Simulation summary

1. bare Cu(100), reaction aniline → NHPh* + H* (by N-H scission), 1.01 nm² cell: r2SCAN+rVV10 QTAIM charge of the reacting Cu atom at the transition state 0.10 e, QTAIM charge of the reacting N atom at the transition state -1.10 e, QTAIM charge of the reacting H atom at the transition state -0.05 e